{"compound": "SmAgO2", "space_group": "R-3m", "method": "HSEsol", "remark": "4f levels left out", "theoretical band gap [eV]": 3.9}